Ba4C2N4Br2ICl in P1 / DFT-r2SCAN / energy of formation: -1.71 eV/atom
Cu4PdPt4 in I4/mmm / r2SCAN+SOC (remark: doubtful: it includes the strain energy of another functional's geometry) / energy of formation: -0.10 eV/atom
NiCo5PtFe2 in Cm / MACE-MPA-0 (machine-learned potential) / energy of formation: -0.03 eV/atom
Ag5F4Br in I4/m / WC / energy of formation: -0.87 eV/atom
Ta3V3Co10 in Imm2 / DFT-HSE06 (remark: doubtful: it includes the strain energy of another functional's geometry) / energy of formation: 0.24 eV/atom
ordered In0.75Ga0.25Te0.25Se0.75 in Pm / rev-vdW-DF2 / energy of formation: -0.44 eV/atom
ordered In2SSe1.5Te0.5 in Pm / r2SCAN+D3(BJ) / energy of formation: -0.64 eV/atom
PbBi2Po4 in R-3m / DFT-HSE06 (remark: doubtful: it includes the strain energy of another functional's geometry) / energy of formation: -0.22 eV/atom
Sr3CaAg8Al8 in I4mm / BEEF-vdW (remark: doubtful: it includes the strain energy of another functional's geometry) / energy of formation: -0.19 eV/atom
BiYO3 in R-3 / DFT (LDA) (remark: doubtful: it includes the strain energy of another functional's geometry) / energy of formation: -2.66 eV/atom
CuSr2 in I4/mcm / PET-OMat-S (machine-learned potential) / energy of formation: 0.00 eV/atom
PdRu5Zr6 in Immm / vdW-DF3-opt2 (remark: doubtful: it includes the strain energy of another functional's geometry) / energy of formation: -0.64 eV/atom
CoFeSn2Zr2 in P4212 / DFT-PBEsol / energy of formation: -0.43 eV/atom
Rh5Ti2Si in Pbam / rev-vdW-DF2 (remark: doubtful: it includes the strain energy of another functional's geometry) / energy of formation: -0.87 eV/atom
GaGe3C3N in Pm / RPA@r2SCAN / energy of formation: 0.08 eV/atom
BiGaCsH in P3m1 / DFT (LDA) (remark: doubtful: it includes the strain energy of another functional's geometry) / energy of formation: -0.33 eV/atom
BaMg3 in P63/mmc / DFT-PBEsol / energy of formation: 0.00 eV/atom
TlHgCsCl6 in P312 / r2SCAN+rVV10 (remark: doubtful: it includes the strain energy of another functional's geometry) / energy of formation: -1.20 eV/atom
NaO in P63/mmc / r2SCAN+D4 / energy of formation: -1.21 eV/atom; vs experiment: Na2O2 (P-62m): formation enthalpy -510.9 kJ/mol (298 K)
Mn4NiPd5Cu2 in I4/mmm / N12 (remark: doubtful: it includes the strain energy of another functional's geometry) / energy of formation: -0.07 eV/atom
Na2TeI6 in R-3 / rVV10 / energy of formation: -0.99 eV/atom
Al5IrNiCo2Pt in Cm / DFT-PBEsol / energy of formation: -0.73 eV/atom
Zn2Se3O in Pn-3m / MACE-MPA-0 (machine-learned potential) / energy of formation: 0.06 eV/atom
V3Al in Cmmm / DFT-PBEsol / energy of formation: -0.09 eV/atom